At the r2SCAN level, In6Ga in P4/mmm shows a net moment of 0.00 μB/atom.
According to r2SCAN, BiSnK in Imm2 has a net moment of 0.00 μB/atom.
At the r2SCAN level, CoNi6Zn in Fm-3m shows a net moment of 0.72 μB/atom.
At the r2SCAN+rVV10 level, Nd$_{7}$Ba$_{2}$P$_{6}$ in C2/m (remark: 4f moments left out) shows a net moment of 0.00 μB/atom.
At the r2SCAN level, Mg3Zr12N16 in Im-3m shows a net moment of 0.00 μB/atom.
At the r2SCAN level, Tl$_{2}$BaO in P4/nmm shows a net moment of 0.00 μB/atom.
According to r2SCAN, Ni$_{4}$La$_{3}$P$_{4}$ in Immm has a net moment of 0.00 μB/atom.
According to r2SCAN+U, Pd$_{3}$Ni$_{5}$O$_{12}$ in R3 (remark: the magnetic order is undecided) has a net moment of 0.00 μB/atom.
According to HSE06+D3, K2RuO2 in I4/mmm has a net moment of 0.00 μB/atom.
At the PBEsol level, TiZr$_{3}$Zn$_{4}$N$_{8}$ in P3m1 shows a net moment of 0.00 μB/atom.
According to r2SCAN+rVV10, PtLa$_{4}$Se$_{3}$ in Cmmm has a net moment of 0.00 μB/atom.
At the r2SCAN+rVV10 level, CdBiBa$_{2}$O$_{6}$ in Fm$\bar{3}$m shows a net moment of 0.00 μB/atom.
According to r2SCAN+rVV10, Bi$_{4}$TlNa in Pmmm has a net moment of 0.00 μB/atom.
At the r2SCAN+rVV10 level, ZnCdSb$_{4}$ in F222 shows a net moment of 0.00 μB/atom.
According to r2SCAN, TiLiO$_{2}$ in Fd$\bar{3}$m has a net moment of 0.00 μB/atom.
At the r2SCAN level, Cs8In10Zn in No. 126 shows a net moment of 0.00 μB/atom.
At the r2SCAN level, GaTi$_{5}$HfSbH$_{2}$ in P4/mmm shows a net moment of 0.00 μB/atom.
At the r2SCAN level, Ga$_{2}$CoO$_{4}$ in Fd$\bar{3}$m shows a net moment of 0.00 μB/atom.
According to r2SCAN, Sn$_{3}$Ba$_{2}$Ge$_{3}$ in P$\bar{6}$m2 has a net moment of 0.00 μB/atom.
According to HSE06+D3, rock-salt CaSe has a net moment of 0.00 μB/atom.
At the r2SCANh level, TiOF$_{2}$ in P4bm shows a net moment of 0.00 μB/atom.
According to r2SCAN, Co$_{3}$GeSi$_{5}$ in P4/nmm has a net moment of 0.00 μB/atom.
At the r2SCANh level, Ge$_{5}$Si in Pbam shows a net moment of 0.00 μB/atom.
According to r2SCAN, LiB in Fd$\bar{3}$m has a net moment of 0.00 μB/atom.
According to r2SCAN, Ga$_{9}$Cu$_{37}$Si$_{6}$ in P3 has a net moment of 0.00 μB/atom.
At the r2SCAN level, SiSeS in P3221 shows a net moment of 0.00 μB/atom.
At the HSE06 level, Ir2SiS3 in P21 shows a net moment of 0.00 μB/atom.
At the PBEsol level, Sc$_{4}$SiPS$_{2}$ in I4/mmm shows a net moment of 0.00 μB/atom.
According to HSE06, NbBa$_{2}$Li$_{3}$N$_{4}$ in Pnnm has a net moment of 0.00 μB/atom.
At the r2SCAN+rVV10 level, AlInBeSiAs$_{4}$ in I$\bar{4}$ shows a net moment of 0.00 μB/atom.
At the r2SCANh level, Ti$_{5}$Zr$_{3}$Bi$_{8}$O$_{28}$ in P1 shows a net moment of 0.00 μB/atom.
At the r2SCAN level, Zr$_{8}$Sc$_{19}$N$_{26}$ in Fm$\bar{3}$m shows a net moment of 0.00 μB/atom.